Computed values

compound; symmetry; method; remark; result
CdCa2SO6; R-3; DFT (r2SCAN); -; "lowest zone-center optical phonon frequency (negative if imaginary) 133.7 cm-1; mean clamped-ion dielectric constant 3.924; directionally averaged long-wavelength refractive index 1.981; optical anisotropy Δn (n_e − n_o) -0.043"
ordered ZnSi0.5Ge0.5Se3; R3; DFT-LDA; -; lowest zone-center optical phonon frequency (negative if imaginary) 55.24 cm-1
potassium magnesium bismuth bromide (KMgBiBr6); P312; DFT-LDA; -; bulk modulus K 19 GPa
Pb5HgSe3Te3; P3m1; GFN1-xTB (tight binding); doubtful: the cell is unstable against strain in DFT; bulk modulus K 90 GPa